Calculated properties

Calculations on a-As–Sb–Te–Se (22 at.% As, 22 at.% Sb, 32 at.% Te and 24 at.% Se) with r2SCAN+rVV10 (remark: a learned potential made the glass; this method failed its lab check; its conductivities tend to be low) yield a vibrational thermal conductivity at 600 K in the Allen–Feldman model of 0.142 W/(m K).